With hybrid DFT (HSE06), we obtain for the (11-20) facet of rhombohedral ordered ZnSe0.6Te0.4 [R3m, No. 160] (8.2 Å thick film) an IP of 6.00 eV.

Calculations on the (001) facet of tetragonal Cs5AuBr4 [I4/mmm, No. 139] (18.0 Å thick film) with DFT (r2SCAN) yield an IP of 4.84 eV.

With hybrid DFT (HSE06), we obtain for the (11-20) surface of InGa3P3Sb [P3m1] (6.0 Å film) an IP of 5.55 eV.

Calculations on the (100) facet of melilite-type Be2Y2SiO7 (3.6 Å thick film) with HISS yield an IP of 7.75 eV.

With r2SCAN+rVV10, we obtain for a two-dimensional crystal of monoclinic ordered MoSe0.5Te1.5 [P2/m, No. 10] (4 monolayers) an IP of 5.04 eV.

With DFT (PBEsol), we obtain for the (11-20) facet of rhombohedral ordered Hg0.2Zn0.8S0.2Te0.8 [R3m, No. 160] (6.4 Å thick film) an IP of 5.31 eV.

Calculations on a two-dimensional crystal of HfSTe with DFT (r2SCAN) yield an IP of 5.12 eV.

Calculations on the (100) facet of tetragonal Fr2PtH2 [I4/mmm, No. 139] (4.4 Å thick film) with r2SCAN+SOC yield an IP of 2.14 eV.